Crystal & Space group & System & Theory & Remark & Result \\
\hline
NaO$_3$Ta & R3c, No. 161 & - & DFT (PBEsol) & - & second-order elastic constant C$_{33}$ 235.8 GPa; second-order elastic constant C$_{44}$ 45.69 GPa; Poisson's ratio (Voigt–Reuss–Hill average) 0.287; isotropic aggregate V$_P$ 5.672 km/s; shear sound speed (polycrystalline) 3.101 km/s; Debye temperature from elastic constants 451.5 K \\
AuPt & R-3m, No. 166 & - & EAM (force field) & - & volume per atom 17.1 Å³ per atom \\
GaAlP2N4 & Pmm2 & - & PBE+D3(BJ) & - & formation enthalpy 0.02 eV per atom \\
AsGa$_3$P$_2$ & P3m1, No. 156 & - & r²SCAN+rVV10 & - & G$_{VRH}$ 54.40 GPa; Young's modulus E in the Hill approximation 134.5 GPa; second-order elastic constant C$_{11}$ 167.7 GPa; second-order elastic constant C$_{12}$ 47.84 GPa; second-order elastic constant C$_{13}$ 39.17 GPa \\
NiPtW & Imm2, No. 44 & +2.4% shear strain between [001] and [100] & DFT (PBE) & - & average DOS within approximately ±0.2 eV of the Fermi level 0.582 states/eV per atom; Fermi velocity averaged over the Fermi surface 4.581 10⁵ m/s \\
Sr2HfTiO6 & P4mm & - & DFT (PBEsol) & - & volume per atom 12.9 Å³ per atom \\
AlCu$_2$InO$_4$ & C2/m, No. 12 & -0.5% uniaxial strain along [100] & DFT (PBE) & - & effective mass of electrons 0.53 m₀ \\
AlInO$_2$Ti$_4$ & P-6m2, No. 187 & - & MACE-MPA-0 (machine-learned potential) & - & formation enthalpy -1.44 eV per atom \\
ordered Ge$_{0.25}$Si$_{0.75}$ & P-4m2, No. 115 & -1.5% biaxial strain in the (001) plane & DFT (PBEsol) & - & relative change in the (001) interplanar spacing 1.186 % \\
In$_6$SSe$_4$Te & - & 2D form & DFT-LDA & doubtful: a label or description may not fit the structure that was computed & calculated bandgap energy 1.06 eV \\
AlCCrHf & P6$_3$mc, No. 186 & - & DFT (PBE) & - & calculated bandgap energy 0.00 eV \\
Ga2NbSbO8 & Cm & - & DFT (PBEsol) & - & G$_{VRH}$ 58.86 GPa; Young's modulus E in the Hill approximation 158.5 GPa; Poisson's ratio (Voigt–Reuss–Hill average) 0.346; isotropic aggregate V$_P$ 6.844 km/s; shear sound speed (polycrystalline) 3.317 km/s \\